Simulation summary

At the HSE06 on r2SCAN geometries level, a Zn atom (bonded to 4 O; to 5 O without the defect; 2.28 Å from the defect) at an O vacancy (charge +2; the missing O was bonded to 2 Ga and 2 Zn; nearest metals Ga at 1.9 Å, Zn at 2.2 Å, Zn at 2.3 Å, Ga at 3.3 Å and Zn at 3.6 Å) in amorphous Ga-Zn-O with Ga:Zn = 1:1 (remark: such values missed their lab check; a learned potential made the glass; includes a lasting rearrangement of the glass) shows a quadrupole coupling C_Q of ⁶⁷Zn of 18.4 MHz. According to HSE06 on r2SCAN geometries, an O atom (bonded to 3 In and 1 Zn; 3.17 Å from the defect) at an O vacancy with one H 2.0 Å away (charge -1; as H on metal; the missing O was bonded to 1 In, 1 Ga and 1 Zn; the metals nearest to the vacant site are Zn at 1.6 Å, Ga at 1.7 Å, In at 2.3 Å, Zn at 3.4 Å and In at 3.4 Å) in amorphous In-Ga-Zn oxide (In:Ga:Zn = 5:1:6) (remark: such values missed their lab check; a learned potential made the glass; it may ionize in a larger cell; metals trap two of the electrons, and in HSE06 such forms are almost never as stable as charge +1) has a quadrupole coupling C_Q of ¹⁷O of 2.16 MHz. According to rev-vdW-DF2//r2SCAN+rVV10, iPrOH adsorbed on Ge(100)-(2×1), with one OH and one H on each dimer, and every OH on the same side of the row (coverage 0.78 per nm², intact) (remark: not checked against measurements) has an adsorption energy (negative if bound) of -0.82 eV. According to transition-state theory with Eckart tunneling on ωB97M-V//ωB97X-D3(BJ), the gas-phase protolysis TaCl5 + PH3 → Ta(PH2)Cl4 + HCl (remark: this method missed its lab check on rates) has a log10 of the reaction probability per collision (100 °C, high-pressure limit) of -17.6, a log10 of the reaction probability per collision (200 °C, high-pressure limit) of -14.7, a log10 of the reaction probability per collision (300 °C, high-pressure limit) of -12.8 and a log10 of the reaction probability per collision (400 °C, high-pressure limit) of -11.5. At the CCSD(T)//ωB97X-D3(BJ) level, the gas-phase oxidative addition RhCp + H2S → RhHCp(SH) (remark: the same calculation in ωB97M-V missed its lab check on activation energies; part of the path wasn't followed, so the barrier may be higher; its basis overbinds saddles with such heavy atoms, so the barrier is probably too low) shows a transition-state enthalpy at 298 K (relative to the separated reactants, triplet path) of -103.1 kJ/mol. At the HISS level, the (Zr_{Ga} + V_{Ga}) complex in beta-Ga2O3 (on the Ga site with 4 O neighbours at a mean 1.84 Å and the Ga site with 4 O neighbours at a mean 1.84 Å, net spin 1 μB at charge +1 and 2 μB at charge 0, in a metastable form at charge +1) (remark: it has rearranged away from the named sites; one charge is never the lowest (negative U); may be a broken-symmetry spin state; the host also self-traps holes; its two charges lie on unlike sites; from an extrapolated curve; such barriers missed their lab check, and real ones can be far lower) shows a classical capture barrier from the configuration-coordinate curves (hole capture at charge 0) of 0.06 eV and a Marcus capture barrier (hole capture at charge 0) of 0.07 eV. At the LAK on r2SCAN geometries level, a Ga atom (bonded to 4 O at 1.83 to 1.87 Å) (the highest in coupling of 3 such) in amorphous multicomponent oxide with In, Ga and Zn cations in a mole ratio of 1:4:1 (defect-free, quenched sample 6) (remark: such values missed their lab check; a learned potential made the glass; the sign means little, as η is near 1) shows a quadrupole coupling C_Q of ⁷¹Ga of 8.9 MHz. According to RPBE//rev-vdW-DF2, Si2Cl6* on NbSi2(10-12) (Si-terminated) with 5.2 Br per nm² pre-adsorbed (1.53 nm² cell) (remark: the same calculation in rev-vdW-DF2 missed its lab check on clean surfaces; the surface itself rearranges) has an adsorption energy (negative if bound) of 0.40 eV and a change in adsorption energy from the clean surface (positive if weaker) of -0.03 eV. According to binary-encounter-Bethe (BEB) theory on Hartree-Fock orbitals with an ωB97M-V threshold, gaseous [LiBr]2 (name: lithium bromide dimer) (remark: this method missed its lab check) has a peak total electron-impact ionization cross section of 11.9 Å². According to r2SCAN-D4/SMD//B3LYP-D4, aqueous HF cleavage of the B-N bond of the B(NH2)(OH)-NHB(NH2)2 cluster, a model of boron nitride (3 further explicit waters, etchant at 1 mol/L, associative path) (remark: this method missed its lab check; in ωB97M-V/SMD it lies below a neighboring minimum, so is no barrier from that side) has a Gibbs energy of the second transition state relative to the separated reactants (H transfer, 25 °C) of -4.8 kJ/mol and a Gibbs energy of the third transition state relative to the separated reactants (H transfer, 25 °C) of -3.8 kJ/mol. According to r2SCAN+rVV10, a surface O atom (bonded to 3 Mg, and to W of the adsorbate; 0.4 Å above the adsorbate-free surface's top heavy atom) beside intact adsorbed WF6 on hydroxylated MgO(111) (13.1 bridging OH/nm²) (coverage 1.09 per nm²) (remark: at best metastable, as a reacted form is lower; a bond of the surface opens) has a shortest bond length O-Mg of 2.20 Å, a longest bond length O-Mg of 2.30 Å and a bond length O-W (to the adsorbate) of 1.84 Å. According to HSE06, an In vacancy near the interface of Al2O3 on cation-terminated In0.5Ga0.5As(001) (0.3 Å into the In0.5Ga0.5As from interface 2, the lower cation-terminated (001) face of In0.5Ga0.5As against Al2O3, at a site bonded to 2 As + 3 O, Fermi level at the VBM of In0.5Ga0.5As, against tetragonal In) (remark: one site in one model; the defect moves or rebonds away from this site; includes a wider rearrangement of the stack; not converged with the cell's size; a hybrid's energy for a metal is a doubtful reference; not checked against measurements) has a formation energy (charge +1) of 2.12 eV. At the ωB97M-V/SMD//B3LYP-D4 with no outer waters level, [Bi(H3SiO4)(OH)(H2O)5]+ in water (distorted pentagonal bipyramidal, singlet, ligand bound by 1 O, protonated at O ×3; ligand, in any protonation state: silicate) shows a HOMO energy of -10.262 eV, a LUMO energy (may be a diffuse state) of 0.514 eV, a continuum solvation energy of -386.5 kJ/mol and a dipole moment (about the center of mass) of 12.46 D. At the HISS level, interstitial H near the SiO2/GaN interfaces on both polar faces (1.8 Å into the amorphous SiO2 from interface 1, the Ga face, (0001), of GaN against SiO2, bonded to 1 O at charge +1, bonded to 1 Si at charge -1, Fermi level at the VBM of GaN, against H2 molecules) (remark: one site in one model; includes a wider rearrangement of the stack; not checked against measurements) shows a formation energy (charge -1) of 3.61 eV. At the r2SCAN molecular dynamics level, the tellurium recoil atom in Sb2Te3 (tetradymite structure, bonded to 6 Sb, 140-atom cell at 0 K, at r2SCAN+rVV10's lattice, kicked about 3° off [11-20], 45° from pointing at a bonded neighbour, on a line that passes 0.2 Å from the Te atom 4.3 Å ahead, one trajectory after a recoil of 22.6 eV) shows a kinetic energy of the struck atom (at 6.85 fs) of 22.26 eV, a kinetic energy of the struck atom (at 10.74 fs) of 21.74 eV, a kinetic energy of the struck atom (at 16.67 fs) of 20.46 eV, a kinetic energy of the struck atom (at 24.96 fs) of 17.75 eV, a kinetic energy of the struck atom (at 36.4 fs) of 13.22 eV and a kinetic energy of the struck atom (at 55.67 fs) of 1.53 eV. At the RPBE//rev-vdW-DF2 level, chd* → cyclo[CH2CHCHCHCHCH]* + H* on Ru(0001) with 4.9 C2H5 nm⁻² preadsorbed (1.02 nm² cell, chd: 1,3-cyclohexadiene) (remark: the layer has a lower arrangement that the search missed; the layer rearranges into a higher form than its reference, and a lower one may exist; the search may have missed a lower arrangement of the layer; any barrier to entering the layer is left out) shows an energy of the transition state relative to the gas-phase reactant of 2.02 eV.